Computed values

compound	system	method	remark	specific resistance added to the clean boundary's [fΩ m²]	specific resistance [fΩ m²]	mean electron reflection probability [%]	Landauer conductance per area [×10¹⁵ S/m²]
Zn at the Σ3 (112)[1-10] symmetric tilt grain boundary (coherent twin) in bcc Mo	substituting for Mo, 8.22 solute atoms per nm²	LAK + Landauer transport	the same calculation in r2SCAN missed its lab check on pure metals' clean boundaries; may not be converged	0.447	1.12	56.5	0.5026
interstitial N at the asymmetric 52.2° grain boundary (3 -4 0)/(2 -11 10) (Σ75) in fcc Cu	site ranked 64 of 90 from the most stable by a learned potential, 1.04 solute atoms per nm²	PBEsol + Landauer transport	the same calculation in r2SCAN missed its lab check on pure metals' clean boundaries	0.145	0.340	28.4	0.8365